Ba3NbO6(011) surface (P1, no. 1)
functional: DFT-r2SCAN
surface energy: 0.55 J/m²

A15 niobium-tin
functional: DFT-r2SCAN
remark: the magnetic order is undecided
largest atomic moment: 0.10 μB
magnetisation: 0.08 T
size of the spin polarisation at Fermi level: 19 %
lead of parallel spins over the best other order: 2 meV per magnetic atom

Ti3VO5 (Cm, no. 8)
functional: DFT-r2SCAN
shear modulus: 84 GPa
Young's modulus: 220 GPa

ZrCoPdIn (F-43m)
functional: DFT-r2SCAN
magnetic moment: 0.00 μB per atom